{"compound": "Zr2GeSnO8", "space_group": "I-4", "method": "r²SCAN+rVV10", "formation energy [eV per atom]": -2.84}